With HSE06 band edges on the r2SCAN+rVV10 line-up, we obtain for a shorted FeCAP made of (001)-oriented Pca21 Hf0.5Zr0.5O2 and W(110) electrodes (8 cation planes thick, ordered alloy, bcc W strained to fit the film, abrupt single-domain model, polarization counted from cubic fluorite, with 1 O added for each outermost cation at its top interface, polarized away from the top interface) (remark: this method missed its lab check) an electron SBH at the interface on the tail side of the polarization vector of 2.55 eV, an n-type Schottky barrier with polarisation pointing towards the interface of 2.34 eV, a p-type SBH (polarization away from the interface) of 3.22 eV and a hole Schottky barrier height with polarization pointing toward the interface of 3.43 eV.
With PBEsol with a finer k-mesh on r2SCAN+rVV10 geometries, we obtain for a shorted capacitor of wurtzite Al0.67Sc0.33N (0001) between Pt(111) electrodes (16 cation planes thick, ordered alloy with zigzag chains of the rarer cation, fcc Pt strained to fit the film, abrupt single-domain model) (remark: the same calculation in HSE06 missed its lab check) an electron SBH at the interface on the tail side of the polarization vector of 1.53 eV, an n-type Schottky barrier with polarisation pointing towards the interface of 1.84 eV, a p-type SBH (polarization away from the interface) of 1.29 eV and a hole Schottky barrier height with polarization pointing toward the interface of 0.99 eV.
With TASK on r2SCAN+rVV10 geometries, we obtain for a shorted FeCAP made of (111)-oriented Pca21 Hf0.5Zr0.5O2 and Ru(0001) electrodes (6 cation planes thick, ordered alloy, hcp Ru strained to fit the film, abrupt single-domain model, polarization counted from cubic fluorite, with 1/2 N added for each outermost cation at its top interface, polarized away from the top interface) (remark: the same calculation in HSE06 missed its lab check) an electron SBH at the interface on the tail side of the polarization vector of 2.52 eV, an n-type Schottky barrier with polarisation pointing towards the interface of 2.41 eV, a p-type SBH (polarization away from the interface) of 2.79 eV and a hole Schottky barrier height with polarization pointing toward the interface of 2.90 eV.
Calculations on a shorted FeCAP made of (001)-oriented Pca21 Hf0.5Zr0.5O2 and Mo(110) electrodes (8 cation planes thick, ordered alloy, bcc Mo strained to fit the film, abrupt single-domain model, polarization counted from cubic fluorite, with 1/6 O removed for each outermost cation at its top interface, polarized toward the top interface) with TASK on r2SCAN+rVV10 geometries (remark: the same calculation in HSE06 missed its lab check) yield an electron SBH at the interface on the tail side of the polarization vector of 1.97 eV, an n-type Schottky barrier with polarisation pointing towards the interface of 1.82 eV, a p-type SBH (polarization away from the interface) of 3.38 eV and a hole Schottky barrier height with polarization pointing toward the interface of 3.52 eV.
With TASK on r2SCAN+rVV10 geometries, we obtain for a shorted metal-ferroelectric-metal structure of Pca2_1 Hf0.5Zr0.5O2(001) with Ti-terminated TiN(111) as top and bottom electrodes (10 cation planes thick, ordered alloy, rock-salt TiN strained to fit the film, abrupt single-domain model, polarization counted from cubic fluorite) (remark: the same calculation in HSE06 missed its lab check; the film became distorted at an interface) an electron SBH at the interface on the tail side of the polarization vector of 1.07 eV, an n-type Schottky barrier with polarisation pointing towards the interface of 0.58 eV, a p-type SBH (polarization away from the interface) of 4.25 eV and a hole Schottky barrier height with polarization pointing toward the interface of 4.74 eV.
With PBEsol on r2SCAN+rVV10 geometries, we obtain for a shorted capacitor of wurtzite AlN (0001) between W(110) electrodes (8 cation planes thick, bcc W strained to fit the film, abrupt single-domain model) (remark: the same calculation in HSE06 missed its lab check) an electron SBH at the interface on the tail side of the polarization vector of 1.67 eV, an n-type Schottky barrier with polarisation pointing towards the interface of 2.49 eV, a p-type SBH (polarization away from the interface) of 2.57 eV and a hole Schottky barrier height with polarization pointing toward the interface of 1.76 eV.
Calculations on the short-circuited Pt/BaTiO3/Pt heterostructure (tetragonal P4mm film, all layers (001)-oriented) (17 cation planes thick, ending in TiO2, at -1% biaxial strain, fcc Pt strained to fit the film, abrupt single-domain model) with PBEsol with a finer k-mesh on r2SCAN+rVV10 geometries (remark: the same calculation in HSE06 missed its lab check; sensitive to the k-mesh; carriers spilled into the film in r2SCAN+rVV10, so barriers and fields reflect a pinned band edge, not the interface) yield an electron SBH at the interface on the tail side of the polarization vector of 0.37 eV, an n-type Schottky barrier with polarisation pointing towards the interface of -0.20 eV, a p-type SBH (polarization away from the interface) of 1.46 eV and a hole Schottky barrier height with polarization pointing toward the interface of 2.03 eV.
With LDA on r2SCAN+rVV10 geometries, we obtain for a shorted capacitor of polar (Pca21) HfO2 (111) between Cu(111) electrodes (6 cation planes thick, fcc Cu strained to fit the film, abrupt single-domain model, polarization counted from cubic fluorite) (remark: the same calculation in HSE06 missed its lab check; the electrode is strained by up to 6.2%; an electrode reconstructed) an electron SBH at the interface on the tail side of the polarization vector of 1.55 eV, an n-type Schottky barrier with polarisation pointing towards the interface of 1.39 eV, a p-type SBH (polarization away from the interface) of 2.72 eV and a hole Schottky barrier height with polarization pointing toward the interface of 2.88 eV.
With PBEsol on r2SCAN+rVV10 geometries, we obtain for a shorted FeCAP made of (001)-oriented Pca21 Hf0.5Zr0.5O2 and Ta(110) electrodes (8 cation planes thick, ordered alloy, bcc Ta strained to fit the film, abrupt single-domain model, polarization counted from cubic fluorite) (remark: the same calculation in HSE06 missed its lab check) an electron SBH at the interface on the tail side of the polarization vector of 1.03 eV, an n-type Schottky barrier with polarisation pointing towards the interface of 1.33 eV, a p-type SBH (polarization away from the interface) of 3.03 eV and a hole Schottky barrier height with polarization pointing toward the interface of 2.72 eV.
Calculations on a short-circuited CoSi2(111)/AlN(0001)/CoSi2(111) capacitor with a wurtzite film and Si-terminated electrodes (8 cation planes thick, fluorite-type CoSi2 strained to fit the film, abrupt single-domain model) with PBEsol with a finer k-mesh on r2SCAN+rVV10 geometries (remark: the same calculation in HSE06 missed its lab check; an electrode reconstructed) yield an electron SBH at the interface on the tail side of the polarization vector of 1.57 eV, an n-type Schottky barrier with polarisation pointing towards the interface of 1.96 eV, a p-type SBH (polarization away from the interface) of 2.66 eV and a hole Schottky barrier height with polarization pointing toward the interface of 2.27 eV.
Calculations on a short-circuited CoAl(001)/Al0.67Sc0.33N(0001)/CoAl(001) capacitor with a wurtzite film and Al-terminated electrodes (8 cation planes thick, ordered alloy with zigzag chains of the rarer cation, CsCl-type CoAl strained to fit the film, abrupt single-domain model) with r2SCAN+rVV10 (remark: the same calculation in HSE06 missed its lab check; sensitive to spin) yield an electron SBH at the interface on the tail side of the polarization vector of 0.63 eV, an n-type Schottky barrier with polarisation pointing towards the interface of 1.54 eV, a p-type SBH (polarization away from the interface) of 2.76 eV and a hole Schottky barrier height with polarization pointing toward the interface of 1.85 eV.
Calculations on a shorted capacitor of tetragonal (P4mm) KNbO3 (001) between TiC(001) electrodes (16 cation planes thick, ending in NbO2 below and KO above, rock-salt TiC strained to fit the film, abrupt single-domain model, polarized away from the top interface) with PBEsol with a finer k-mesh on r2SCAN+rVV10 geometries (remark: the same calculation in HSE06 missed its lab check; the electrode is strained by up to 8.1%; sensitive to the k-mesh; carriers spilled into the film in r2SCAN+rVV10, so barriers and fields reflect a pinned band edge, not the interface) yield an electron SBH at the interface on the tail side of the polarization vector of 0.13 eV, an n-type Schottky barrier with polarisation pointing towards the interface of -0.36 eV, a p-type SBH (polarization away from the interface) of 1.41 eV and a hole Schottky barrier height with polarization pointing toward the interface of 1.89 eV.
Calculations on a shorted FeCAP made of (001)-oriented Pca21 ZrO2 and Nb(110) electrodes (8 cation planes thick, bcc Nb strained to fit the film, abrupt single-domain model, polarization counted from cubic fluorite) with PBEsol with a finer k-mesh on r2SCAN+rVV10 geometries (remark: the same calculation in HSE06 missed its lab check) yield an electron SBH at the interface on the tail side of the polarization vector of 0.82 eV, an n-type Schottky barrier with polarisation pointing towards the interface of 0.57 eV, a p-type SBH (polarization away from the interface) of 3.05 eV and a hole Schottky barrier height with polarization pointing toward the interface of 3.29 eV.
With RPBE on r2SCAN+rVV10 geometries, we obtain for a short-circuited TiN(111)/Al0.67Sc0.33N(0001)/TiN(111) capacitor with a wurtzite film and Ti-terminated electrodes (8 cation planes thick, ordered alloy with zigzag chains of the rarer cation, at +2% biaxial strain, rock-salt TiN strained to fit the film, abrupt single-domain model) (remark: the same calculation in HSE06 missed its lab check) an electron SBH at the interface on the tail side of the polarization vector of 0.37 eV, an n-type Schottky barrier with polarisation pointing towards the interface of 1.34 eV, a p-type SBH (polarization away from the interface) of 2.34 eV and a hole Schottky barrier height with polarization pointing toward the interface of 1.37 eV.
With RPBE on r2SCAN+rVV10 geometries, we obtain for a short-circuited NiSi2(001)/AlN(0001)/NiSi2(001) capacitor with a wurtzite film and Si-terminated electrodes (8 cation planes thick, fluorite-type NiSi2 strained to fit the film, abrupt single-domain model) (remark: the same calculation in HSE06 missed its lab check; an electrode reconstructed) an electron SBH at the interface on the tail side of the polarization vector of 1.25 eV, an n-type Schottky barrier with polarisation pointing towards the interface of 1.96 eV, a p-type SBH (polarization away from the interface) of 3.11 eV and a hole Schottky barrier height with polarization pointing toward the interface of 2.40 eV.
Calculations on a short-circuited NbN(111)/ZnO(0001)/NbN(111) capacitor with a wurtzite film and N-terminated electrodes (8 cation planes thick, rock-salt NbN strained to fit the film, abrupt single-domain model) with HSE06 band edges on the r2SCAN+rVV10 line-up (remark: this method missed its lab check; an electrode reconstructed; sensitive to the k-mesh; carriers spilled into the film in r2SCAN+rVV10, so barriers and fields reflect a pinned band edge, not the interface) yield an electron SBH at the interface on the tail side of the polarization vector of -0.14 eV, an n-type Schottky barrier with polarisation pointing towards the interface of 0.41 eV, a p-type SBH (polarization away from the interface) of 2.69 eV and a hole Schottky barrier height with polarization pointing toward the interface of 2.14 eV.
With r2SCAN+rVV10, we obtain for a P4mm KNbO3(001) slab between two RuO2-terminated SrRuO3(001) electrodes held at the same potential (17 cation planes thick, ending in KO, cubic perovskite SrRuO3 strained to fit the film, abrupt single-domain model) (remark: the same calculation in HSE06 missed its lab check; sensitive to spin) an electron SBH at the interface on the tail side of the polarization vector of 1.20 eV, an n-type Schottky barrier with polarisation pointing towards the interface of 0.34 eV, a p-type SBH (polarization away from the interface) of 0.77 eV and a hole Schottky barrier height with polarization pointing toward the interface of 1.64 eV.
With LDA on r2SCAN+rVV10 geometries, we obtain for a CoSi2(001)/t-ZrO2(100)/CoSi2(001) capacitor (P42/nmc film, Si-terminated electrodes) under short-circuit boundary conditions (8 cation planes thick, clamped to the polar phase's lattice, pseudocubic indices, fourfold axis in the plane along the polar phase's long axis, fluorite-type CoSi2 strained to fit the film, abrupt single-domain model) (remark: the same calculation in HSE06 missed its lab check; the film's middle turned polar) a Schottky barrier for electrons, averaged over the two electrodes of 1.21 eV and a two-interface average hole barrier Φh of 2.56 eV.
Calculations on a shorted capacitor of tetragonal (P4mm) KNbO3 (001) between Rh(001) electrodes (17 cation planes thick, ending in NbO2, fcc Rh strained to fit the film, abrupt single-domain model) with spin-polarized r2SCAN+rVV10 on geometries relaxed without spin (remark: the same calculation in HSE06 missed its lab check; sensitive to the k-mesh; carriers spilled into the film in r2SCAN+rVV10, so barriers and fields reflect a pinned band edge, not the interface) yield an electron SBH at the interface on the tail side of the polarization vector of 0.15 eV, an n-type Schottky barrier with polarisation pointing towards the interface of -0.50 eV, a p-type SBH (polarization away from the interface) of 1.83 eV and a hole Schottky barrier height with polarization pointing toward the interface of 2.48 eV.
With r2SCAN+rVV10, we obtain for WZ GaN(0001) between B-terminated TiB2(0001) plates with no voltage across them (8 cation planes thick, AlB2-type TiB2 strained to fit the film, abrupt single-domain model) (remark: the same calculation in HSE06 missed its lab check; the electrode is strained by up to 5.2%; carriers spilled into the film in r2SCAN+rVV10, so barriers and fields reflect a pinned band edge, not the interface; in GaN, electron barriers came out too high and hole barriers too low) an electron SBH at the interface on the tail side of the polarization vector of -0.09 eV, an n-type Schottky barrier with polarisation pointing towards the interface of 1.35 eV, a p-type SBH (polarization away from the interface) of 2.37 eV and a hole Schottky barrier height with polarization pointing toward the interface of 0.93 eV.
Calculations on a shorted capacitor of polar (Pca21) Hf0.5Zr0.5O2 (111) between N-ended WN(0001) electrodes (6 cation planes thick, ordered alloy, NiAs-type WN strained to fit the film, abrupt single-domain model, polarization counted from cubic fluorite) with PBEsol on r2SCAN+rVV10 geometries (remark: the same calculation in HSE06 missed its lab check; an electrode reconstructed) yield an electron SBH at the interface on the tail side of the polarization vector of 1.50 eV, an n-type Schottky barrier with polarisation pointing towards the interface of 2.05 eV, a p-type SBH (polarization away from the interface) of 2.52 eV and a hole Schottky barrier height with polarization pointing toward the interface of 1.97 eV.
With LDA on r2SCAN+rVV10 geometries, we obtain for a short-circuited IrO2(100)/AlN(0001)/IrO2(100) capacitor with a wurtzite film and O-terminated electrodes (8 cation planes thick, rutile IrO2 strained to fit the film, single domain) (remark: the same calculation in HSE06 missed its lab check; an electrode reconstructed; an interface reacted) an electron SBH at the interface on the tail side of the polarization vector of 3.11 eV, an n-type Schottky barrier with polarisation pointing towards the interface of 2.87 eV, a p-type SBH (polarization away from the interface) of 1.20 eV and a hole Schottky barrier height with polarization pointing toward the interface of 1.44 eV.
Calculations on a P4mm BaTiO3(001) slab between two SrO-terminated SrRuO3(001) electrodes held at the same potential (17 cation planes thick, ending in TiO2, cubic perovskite SrRuO3 strained to fit the film, abrupt single-domain model, with Hf in place of all the outermost cations at its top interface, polarized away from the top interface) with r2SCAN+rVV10 (remark: the same calculation in HSE06 missed its lab check) yield an electron SBH at the interface on the tail side of the polarization vector of 1.02 eV, an n-type Schottky barrier with polarisation pointing towards the interface of 0.34 eV, a p-type SBH (polarization away from the interface) of 1.19 eV and a hole Schottky barrier height with polarization pointing toward the interface of 1.87 eV.
Calculations on a Pca2_1 Hf0.5Zr0.5O2(111) ferroelectric capacitor with Ir(111) electrodes under short-circuit boundary conditions (6 cation planes thick, ordered alloy, fcc Ir strained to fit the film, abrupt single-domain model, polarization counted from cubic fluorite) with RPBE on r2SCAN+rVV10 geometries (remark: the same calculation in HSE06 missed its lab check) yield an electron SBH at the interface on the tail side of the polarization vector of 1.90 eV, an n-type Schottky barrier with polarisation pointing towards the interface of 2.04 eV, a p-type SBH (polarization away from the interface) of 2.21 eV and a hole Schottky barrier height with polarization pointing toward the interface of 2.08 eV.